Computed values

According to r2SCAN-D4/SMD//B3LYP-D4, the Si(SiH3)(SnH3)(OH)-SiH3 + H2O2 reaction in water (Si-Si bond oxidation, SiGeSn cluster model) (3 additional explicit water molecules, 1 M etchant, stepwise oxidation) (remark: this method missed its lab check) has a ΔG‡ at 25 °C (maximum rise in G from the reactants or any prior minimum) of 58.4 kJ/mol and a log10 of the per-bond transition state theory rate in s⁻¹ at 25 °C in 1 M etchant of 2.6. According to PBEsol, an α-In2Se3-type monolayer of AlGaSe3 (Se-Al-Se-Ga-Se from the bottom) (the polar form is the one with its fourfold metal below, in a form that is polar, but stacked as AbBaC, on the polar form's lattice) (remark: not checked against measurements) has a ΔE_tot w.r.t. the polar polymorph of -2.83 meV per 5-atom cell. At the optB88-vdW//rev-vdW-DF2 level, the reaction Ni(iPr-amd)2(g) + 6 SiH2I2(g) → NiSi2(s) + 2 CH3CH(CH3)NC(CH3)NC(CH3)CH3(g) + 4 SiHI3(g) + 5 H2(g) (iPr-amd: N,N'-diisopropylacetamidinate) (remark: this method missed its lab check, putting depositions too far uphill) shows an electronic energy of reaction of -0.30 eV, a free energy of reaction, ΔGr, at 200 °C and a partial pressure of 1 bar for each gas of -3.12 eV, a free energy of reaction, ΔGr, at 300 °C and a partial pressure of 1 bar for each gas of -3.62 eV and a free energy of reaction, ΔGr, at 400 °C and a partial pressure of 1 bar for each gas of -4.12 eV. According to r2SCAN, vacancy-assisted La migration in TaSi2 (space group P6_222, No. 180) (at a Si lattice site with a paired Si vacancy, rich limits bounded by the pure elements or by spontaneously forming vacancies, no competing compounds included) (remark: this method missed its lab check; diffusion in real samples may be far faster) has an activation energy of diffusion with equilibrium vacancies, Ta-rich of 1.20 eV and an activation energy of diffusion with equilibrium vacancies, Si-rich of 1.89 eV. At the DD-PBE0 level, interstitial hydrogen in amorphous indium tin oxide (In:Sn = 9:1) (mean over samples, Fermi level at the conduction band minimum, against ½H2) (remark: a learned potential made the glass; not checked against measurements) shows a site-minimum formation energy, charge +1 of -1.34 eV and an E_form at the most stable site (q = -1, hydride only for q = -1) of 1.07 eV. According to r2SCAN, Ag (space group Fm-3m, No. 225) (under uniaxial tension along [111], all other stress components relaxed) (remark: past the first instability in r2SCAN) has a bond length d of the most stretched Ag–Ag pair at a tensile strain of 22.5% of 3.325 Å, a bond length d of the most stretched Ag–Ag pair at a tensile strain of 23.8% of 3.350 Å and a bond length d of the most stretched Ag–Ag pair at a tensile strain of 25% of 3.376 Å. At the PBEsol level, t-phase ZrO2 (P42/nmc) with 6.25% Nd (cation-site basis) and 1.56% compensating O vacancies (O-site basis) (epitaxially strained to the (111) plane of the polar phase at +2% biaxial strain, in its own lowest-energy orientation, single Zr30Nd2O63 SQS) (remark: the same calculation in r2SCAN+rVV10 missed its lab check; the tetragonal cell is distorted, and is tetragonal only on average; linear only in small fields) shows a one third of the trace of the static dielectric tensor at fixed strain of 39.0, a static permittivity normal to the film at fixed strain, with its fourfold axis at about 55° to the film's normal of 29.0, a lowest eigenvalue of the clamped static dielectric tensor of 22.5, an intermediate principal static κ at fixed strain of 34.6 and a largest principal low-frequency dielectric constant, clamped (fixed strain) of 59.9. At the r2SCAN+rVV10 level, the etch step *RuBr + *Br → RuBr2(g) (the Ru is an adatom, and takes Br from the terrace) on Br-covered Ru(10-10) (1.1 Br atoms per nm² on the terrace) (surface area of 0.92 nm² per cell) (remark: not checked against measurements; its electronic state is in doubt; r2SCAN+rVV10's magnetism here may be an artefact; the open-shell product is less sure) shows a reaction energy with the separated products as the final state of 6.39 eV. According to r2SCAN, SrF2 (space group Fm-3m, No. 225) (fluorite structure, (001)[110] shear, other stress components relaxed) has a true (Cauchy) shear stress when sheared by 1.4% of 0.46 GPa, a true (Cauchy) shear stress when sheared by 3.5% of 1.14 GPa, a true (Cauchy) shear stress when sheared by 7% of 2.26 GPa, a true (Cauchy) shear stress when sheared by 10.5% of 3.32 GPa, a true (Cauchy) shear stress when sheared by 14% of 4.30 GPa and a true (Cauchy) shear stress when sheared by 17.5% of 5.15 GPa. According to r2SCAN ΔSCF on r2SCAN+rVV10 geometries, a Cl atom (bonded to Al; accepting an H bond from O; Cl-Al 2.15 Å; one of 2 alike) of intact adsorbed Al2Cl6 on hydroxylated α-Al2O3(0001), with 15.3 bridging OH per nm² (coverage 0.73 per nm²) (remark: not checked against measurements; partly dissociated, with a bond stretched by over 18%) has a ΔBE(Cl 2p3/2) vs. Cl bonded to Al in Al2Cl6(g) of -3.41 eV, an initial-state contribution to the Cl 2p3/2 core-level shift relative to Cl bonded to Al in gas-phase Al2Cl6 of -2.48 eV and a Cl 2p3/2 BE shift due to final-state effects, referenced to Cl bound to Al in Al2Cl6 vapor of -0.93 eV. At the r2SCAN+rVV10 level, a T-phase (P42/nmc) Hf0.5Zr0.5O2 (112) film with 8 layers of metal ions and vacuum on both sides (indices defined for lattice constants 3.6, 3.6, 5.2 Å, hafnium and zirconium occupying alternate planes, double-sided adsorption with 5 H2O per side in a 37 Å² cell) (remark: not checked against measurements; it may have no barrier to the lower form; some molecules are loosely bound and turn easily; sensitive to the arrangement of H; only metastable) shows an absolute value of the vacuum-level discontinuity across the film of 0.45 eV. According to PBE0-D3(BJ)/SMD//B3LYP-D4, OH⁻-induced cleavage of the Si-C bond of SiF3-CH2OH in water (cluster model of an as-deposited or plasma-treated low-k film) (3 added explicit waters, c(etchant) = 1 mol/L, associative path instead of the lowest path located) (remark: this method missed its lab check) has a ΔG‡ at 25 °C (maximum rise in G from the reactants or any prior minimum) of 137.6 kJ/mol.